Q: What does ωB97X-D3(BJ) give for gaseous Ru(OSi(OSiH3)2(CH2CH3))Cp(CO)2?
A: The electric dipole magnitude is 4.60 D.

Task: estimate the DFT-HSE06 result for the Ga-Ta pair (Ga_{Hf}–Ta_{Hf}) in ordered Hf0.5Zr0.5O2 (Pc, monoclinic) (an ordered alloy, in its lowest form at each charge) (remark: the supercell may bias an open shell's anisotropy; not checked against measurements).
Answer: lowest principal value of the force dipole tensor at defect charge q = -1, Fermi level at the top of the valence band (positive when it dilates the crystal) -5.1 eV, elastic dipole tensor, middle principal component, q = -1, EF at VBM, positive if the defect expands the lattice -4.1 eV and largest principal value of the elastic dipole tensor in charge state -1 with the Fermi level at the VBM (positive for lattice expansion) 2.7 eV